{"compound": "4H-SiC", "system": "pair made of Be incorporated on the Si sublattice and interstitial H, 4H polytype, charge -1, on the Si site with 4 C at 1.89 to 1.90 Å, atom: Be with 1 H at 1.57 Å and 3 C at 1.79 to 1.80 Å, part of the defect", "method": "r2SCAN", "ground-state Bader charge of Be [e]": 1.62}
{"compound": "hexagonal La₂O₃", "space_group": "No. 164", "system": "C incorporated on the O sublattice, charge 0, spin 1, on the O site with 6 La at a mean 2.73 Å, about C2h symmetry, nucleus: O with 4 La at 2.36 to 2.43 Å, 4.6 Å from the atom with the most spin, mean of 4 alike", "method": "r²SCAN on HSE06 geometries", "¹⁷O quadrupole coupling constant [MHz]": -0.45, "atomic spin population (Voronoi partitioning) [electrons]": 0.003}